DFT results

YTa3N6 (space group Ia-3); PBEsol; bulk modulus: 228 GPa